Computed values

With PET-OMat-S (machine-learned potential), we obtain for PSTi in Immm a lowest zone-centre optic mode frequency (negative when imaginary) of 171.9 cm^-1.